Computed values

According to r²SCAN, a Si vacancy with added 4 H near the interface of pseudomorphic Si0.75Ge0.25 on Si(001) (3.4 Å into the Si from interface 1) (remark: one site in one model; shallow levels aren't counted) has a charge state stable throughout the band gap of Si₀.₇₅Ge₀.₂₅ of 0.00 e.
According to HISS, a Ge dangling bond (backed by three Si) with added F near the interface of SiO2 on relaxed Si0.75Ge0.25(001) (0.6 Å into the Si0.75Ge0.25 from interface 2) (remark: one site in one model; shallow levels aren't counted; a lower structure may be missing) has a charge state stable throughout the band gap of Si₀.₇₅Ge₀.₂₅ of 0.00 e.